First-principles data

* the transition state of the gas-phase abstraction HfI4 + SiH3 → HfI3 + SiH3I, doublet path: ωB97X-D3(BJ) spin density summed over the first reactant's atoms 0.75
* the product complex of the gas-phase ligand exchange RhF6 + AlH3 → RhHF5 + AlH2F, quartet: ωB97X-D3(BJ) spin density summed over the first reactant's atoms 2.07
* TS(MoO2Br2 + NH3 → Mo(NH2O)(OH)Br2, gas-phase addition), triplet path, step 1 of 2: ωB97X-D3(BJ) spin density summed over the first reactant's atoms 1.68
* transition state for the abstraction channel leading to Rh(CO)2 + SiCl4 in the gas-phase reaction of RhCl(CO)2 with SiCl3, doublet path: ωB97X-D3(BJ) spin density summed over the first reactant's atoms 0.98
* pre-reaction complex for the gas-phase abstraction reaction TaI5 + SiH3 → TaI4 + SiH3I, doublet: ωB97X-D3(BJ) spin density summed over the first reactant's atoms 0.11
* the reactant complex of the gas-phase abstraction Hf(N(CH3)2)4 + H → Hf(CH3NCH2)(N(CH3)2)3 + H2, doublet: ωB97X-D3(BJ) spin density summed over the first reactant's atoms 0.76